* CoMn2Sn (F-43m, no. 216), biaxial ε∥ = -1%, (111) plane: GGA-PBEsol (remark: doubtful; without LO-TO splitting) highest optical phonon frequency at Γ 255 1/cm
* AgBS2 (C2/m), on the lattice of AgBSe2: r²SCAN (remark: without LO-TO splitting) highest optical phonon frequency at Γ 682 1/cm
* CGe5Si2 (P3m1, no. 156), uniaxially strained by +1.5% along [11-20], zero transverse strain: GGA-PBEsol (remark: without LO-TO splitting) highest optical phonon frequency at Γ 726 1/cm
* Cd2Be2SSe3 (P3m1): SevenNet-0 (machine-learned potential) (remark: without LO-TO splitting) highest optical phonon frequency at Γ 578 1/cm
* CdHg6Se5Te2 (R3m, no. 160), lattice parameters set to MgHg6Se5Te2 values: GGA-PBEsol (remark: without LO-TO splitting) highest optical phonon frequency at Γ 188 1/cm
* B-tantalum pentoxide (C2/c, no. 15), biaxial ε∥ = -1.5%, (001) plane: GGA-PBEsol (remark: without LO-TO splitting) highest optical phonon frequency at Γ 951 1/cm
* InRh2Y2 (Immm, no. 71): r²SCAN (remark: without LO-TO splitting) highest optical phonon frequency at Γ 194 1/cm
* GeNTi2 (P63/mmc, no. 194): PET-OMat-S (machine-learned potential) (remark: without LO-TO splitting) highest optical phonon frequency at Γ 572 1/cm
* InBi (indium bismuthide) (P4/nmm, no. 129), biaxial ε∥ = +1.6%, (001) plane: HSE (remark: without LO-TO splitting) highest optical phonon frequency at Γ 123 1/cm
* In2Pb (C2/m, no. 12): GGA-PBEsol (remark: without LO-TO splitting) highest optical phonon frequency at Γ 99 1/cm
* AsKLi2 (R3m, no. 160): PET-OMat-S (machine-learned potential) (remark: without LO-TO splitting) highest optical phonon frequency at Γ 426 1/cm
* L12 GeNi3 (Pm-3m, no. 221): GGA-PBEsol (remark: without LO-TO splitting) highest optical phonon frequency at Γ 297 1/cm